Crystal  System  Theory  Remark  Result
2 × 1 H-covered (001) surface of cubic 3C-SiC  neutral N atom on Si's site, 1.52 nm² slab cell  RPBE//r²SCAN+rVV10  r2SCAN+rVV10 missed its lab check; includes a rearrangement of the surface; the dopant has lost some of that site's bonds  E_seg, 9th → 1st (outermost) layer (negative if favorable) -3.10 eV; segregation energy from layer 9 to layer 3 (between dimer rows), negative if favorable 0.11 eV; E_seg(9→3), site below a dimer row, negative = favourable -0.72 eV
clean Si(001)-2×1, strained by +3.0% in its plane  neutral Pb atom on Si's site, 2.51 nm² cell  HSE06-D3(BJ)//r²SCAN+rVV10  r2SCAN+rVV10 missed its lab check  E_seg, 9th → 1st (outermost) layer (negative if favorable) -1.44 eV; layer-9-to-layer-2 segregation energy, negative values favour segregation -0.36 eV; segregation energy from layer 9 to layer 3 (between dimer rows), negative if favorable -0.43 eV; E_seg(9→3), site below a dimer row, negative = favourable 0.04 eV; energy of the atom in the fourth layer between the dimer rows relative to the ninth layer -0.31 eV; E_seg(9→4), site below a dimer row, negative = favourable 0.20 eV